DFT results

r²SCAN+rVV10 predicts that FeMnTa2 in Fm-3m, no. 225 has an electronic density of states near the Fermi level (within about 0.2 eV) of 0.618 states/eV per atom, an average band velocity magnitude at EF of 3.413 10⁵ m/s, a spin polarisation of the electronic states near the Fermi level of 64.07 % and a largest local spin magnetic moment μ_spin of 1.530 Bohr magnetons. DFT (r2SCAN) predicts that a neutral vacant silicon site (site 4 of 6) in Ni5CoSi6 in Pmm2, no. 25 (supercell size: 48 atoms, reference: pure elements) has an E_f of 1.64 eV. hybrid DFT (HSE06) gives a neutral H interstitial in MgCd2Zn3O6 in Pm (24-atom cell, from the pure elements) (remark: doubtful: it includes the strain energy of another functional's geometry) an E_f of 0.79 eV. DFT (PBEsol) predicts that Co substituting for Zr in Zr3O in P6322 (1 in 18) has an electronic density of states near the Fermi level (within about 0.4 eV) of 0.742 states/eV per atom, a spin polarisation of the electronic states near the Fermi level of -2.00 %, a total magnetic moment per cell of 0.623 Bohr magnetons and a largest local spin magnetic moment μ_spin of 0.693 Bohr magnetons. hybrid DFT (HSE06) predicts that NiMgO2 in Pmmm, no. 47 has a computed maximum bandgap in the neighbourhood of the Fermi energy of 4.744 eV, a computed E_gap (HOMO-LUMO) of 4.744 eV and a largest local spin magnetic moment μ_spin of 1.688 Bohr magnetons. DFT (PBEsol) gives the (010) LaRb3Cl6 surface in C2/m, no. 12 (thickness t = 16.0 Å) a CBM depth below vacuum of 2.31 eV. r²SCAN+rVV10 gives a neutral P vacancy in LaCrP2O8 in P-3 (36-atom cell) a computed maximum bandgap in the neighbourhood of the Fermi energy of 0.936 eV and a computed E_gap (HOMO-LUMO) of 0.265 eV. DFT (r2SCAN) gives a neutral vacant palladium site in Sn2InPd2RhY3 in Cm, no. 8 (supercell size: 27 atoms, reference: pure elements) an E_f of 2.17 eV. DFT (LDA) gives the (100) surface of Y2Sc2Ge2N in I4/mmm (10.6 Å film) an electronic density of states near the Fermi level (within about 0.2 eV) of 0.640 states/eV per atom. DFT (r2SCAN) predicts that manganese-site gallium in MnLiCsTe2 in I-4m2, no. 119 (1-in-5 replacement) (remark: not the ground state) has a total magnetic moment per cell of 19 Bohr magnetons and a largest local spin magnetic moment μ_spin of 4.491 Bohr magnetons. HSE06@PBE gives a sheet of PbSnTe2 in Amm2 (3 layers) (remark: doubtful) an ionization potential of 3.77 eV. hybrid DFT (HSE06) gives Hg6CdSeS6 in Imm2, no. 44 an average electron effective mass of 0.05 m_e. r²SCAN-L predicts that a two-dimensional (2D) nanosheet of SnIrS4 in P2/m, no. 10 (2L) has a CBM depth below vacuum of 5.24 eV. hybrid DFT (HSE06) predicts that the (100) SnZr2 surface in Pnma, no. 62 (thickness t = 8.9 Å) has an electronic density of states near the Fermi level (within about 0.2 eV) of 0.872 states/eV per atom. hybrid DFT (HSE06) predicts that BiAg2LiRb3Sb in Pm, no. 6 has an atomic volume of 36.6 A^3/atom. MACE-MPA-0 (machine-learned potential) gives In3Sc2La in P4/mmm, no. 123 a stiffness matrix element C44 of 41.16 GPa and a Poisson's ratio (Voigt–Reuss–Hill average) of 0.353. hybrid DFT (HSE06) predicts that the (110) ordered Mg0.8Zn0.2Ag surface in P4/mmm, no. 123 (thickness t = 9.2 Å) has a work function of 4.11 eV. DFT (PBEsol) gives the (110) surface of LaSO in Cmce (10.7 Å film) a specific surface energy of 0.97 J m-2. DFT (r2SCAN) predicts that magnesium-site calcium in wolframite-type MoMgO4 in P2/c, no. 13 (1-in-4 replacement) has a substitutional energy of -0.59 eV. hybrid DFT (HSE06) gives Ir5Mo in Amm2, no. 38 an electronic density of states near the Fermi level (within about 0.4 eV) of 0.601 states/eV per atom. DFT (PBEsol) gives the (100) Bi3Pt2Mg8 surface in Cmmm, no. 65 (thickness t = 13.4 Å) an electronic density of states near the Fermi level (within about 0.2 eV) of 0.305 states/eV per atom. hybrid DFT (HSE06) gives the (110) Cs2SeCl6 surface in Fm-3m, no. 225 (thickness t = 3.6 Å) a CBM depth below vacuum of 3.19 eV. DFT (r2SCAN) predicts that ReCoSr2O6 in P21/c, no. 14 (remark: not the ground state) has a magnetization M of 0.20 Bohr magnetons per atom. MS-PBEl gives Ru2Ca2BC in P4mm, no. 99 an electronic density of states near the Fermi level (within about 0.4 eV) of 0.524 states/eV per atom and an enthalpy of mixing ΔH_mix from the P4/nmm end members CaRuB and CaRuC of -7.812 meV atom⁻¹.